Simulation summary

Q: What does RPBE//rev-vdW-DF2 give for Al(N(CH3)2)3F adsorbed on Al/Rh-terminated RhAl(110) (remark: the same calculation in rev-vdW-DF2 missed its lab check)?
A: The formation energy w.r.t. Al(s) + CH4(g) + NH3(g) + HF(g) + H2(g) is 5.17 eV.

Q: What does r2SCAN+rVV10 give for a vacancy of S in free-standing monolayer PdS2 (pentagonal) (remark: such values missed their lab check)?
A: The (-1/-2) charge transition level above the VBM is 2.15 eV, the (-1/-2) charge transition level below the CBM is -0.72 eV and the ε(-1/-2) vs. vacuum is -3.60 eV.